Simulation summary

r2SCAN+rVV10 on rescaled rev-vdW-DF2 geometries predicts that substitutional In at the Ti site 0.6 Å below the Si/Ti-terminated C54-TiSi2(131) surface (lattice parameters a < b < c, In moves off the lattice site on relaxation) (remark: the same calculation in rev-vdW-DF2 missed its lab check on pure metals) has a substitution energy (In taken from gaseous InH3 minus 3/2 H2, Ti returned to solid Ti) of 0.37 eV and a segregation energy (from the like site 4.6 Å deep, negative if this site is favored) of -1.50 eV.
rev-vdW-DF2 gives one substitutional silver atom on the molybdenum sublattice 1.2 Å below the hexagonal MoSi2(10-11) surface terminated by silicon (Ag moves off-site on relaxation) (remark: this method missed its lab check on pure metals) a substitution energy (Ag taken from solid Ag, Mo returned to solid Mo) of 1.85 eV and a segregation energy (from the like site 4.6 Å deep, negative if this site is favored) of -1.50 eV.
RPBE on rescaled rev-vdW-DF2 geometries predicts that P in place of one Si atom 2.1 Å below the Sc-terminated ScSi(010) surface (axes c < a < b) (remark: the same calculation in rev-vdW-DF2 missed its lab check on pure metals; run without spin, though it may be magnetic) has a substitution energy (P taken from gaseous PH3 minus 3/2 H2, Si returned to solid Si) of -0.38 eV.
RPBE on rescaled rev-vdW-DF2 geometries gives ε-TaN(10-11), N-terminated, with one top-plane N replaced by Pt (Pt moves off-site on relaxation) (remark: the same calculation in rev-vdW-DF2 missed its lab check on pure metals) a substitution energy (Pt taken from solid Pt, N returned to gaseous NH3 minus 3/2 H2) of 0.51 eV and a segregation energy (from the like site 4.8 Å deep, negative if this site is favored) of -5.52 eV.
DFT (r2SCAN) gives Bi on Zr's site in amorphous Zr41Si11N48 (mean over sites) (remark: not checked against measurements; a learned potential made the glass) a substitution energy (against bulk Bi and bulk Zr) of 4.81 eV.
RPBE on rescaled rev-vdW-DF2 geometries gives Pt in place of one Ni atom 0.1 Å below the Ni/Si-terminated NiSi(010) surface (axes b < a < c) (remark: the same calculation in rev-vdW-DF2 missed its lab check on pure metals) a substitution energy (Pt taken from solid Pt, Ni returned to ferromagnetic solid Ni) of -0.58 eV and a segregation energy (from the like site 5.0 Å deep, negative if this site is favored) of -0.32 eV.
rev-vdW-DF2 gives one copper atom incorporated on the silicon sublattice of TiSi at 3.4 Å below the Si/Ti-terminated (210) face (unit-cell axes b < c < a) (remark: this method missed its lab check on pure metals) a substitution energy (Cu taken from solid Cu, Si returned to solid Si) of 1.37 eV and a segregation energy (from the like site 5.0 Å deep, negative if this site is favored) of 0.04 eV.
r2SCAN+rVV10 on rescaled rev-vdW-DF2 geometries predicts that a single Pd-for-Rh substitution in the uppermost atomic plane of Rh(100) (remark: the same calculation in rev-vdW-DF2 missed its lab check on pure metals) has a substitution energy (Pd taken from solid Pd, Rh returned to solid Rh) of -0.30 eV and a segregation energy (from the like site 3.7 Å deep, negative if this site is favored) of -0.59 eV.
rev-vdW-DF2 gives a substitutional Nb impurity at a lattice site 4.5 Å beneath the (111) surface of Pd (remark: this method missed its lab check on pure metals) a substitution energy (Nb taken from solid Nb, Pd returned to solid Pd) of -2.88 eV.
r2SCAN+rVV10 on rescaled rev-vdW-DF2 geometries predicts that P on one Ti site 0.2 Å below the TiN(100) surface (P moves off-site on relaxation) (remark: the same calculation in rev-vdW-DF2 missed its lab check on pure metals) has a substitution energy (P taken from gaseous PH3 minus 3/2 H2, Ti returned to solid Ti) of 3.78 eV and a segregation energy (from the like site 4.2 Å deep, negative if this site is favored) of -2.49 eV.
DFT (r2SCAN) gives Mg on Ti's site in amorphous Ru50Ti50 (mean over sites) (remark: not checked against measurements; a learned potential made the glass; only 1 site gave a value) a substitution energy (against bulk Mg and bulk Ti) of 1.22 eV.
r2SCAN+rVV10 on rescaled rev-vdW-DF2 geometries gives Ir in place of one Al atom in the top plane of the Al/Ir-terminated IrAl(110) surface (remark: the same calculation in rev-vdW-DF2 missed its lab check on pure metals) a substitution energy (Ir taken from solid Ir, Al returned to solid Al) of 3.21 eV and a segregation energy (from the like site 4.4 Å deep, negative if this site is favored) of -1.20 eV.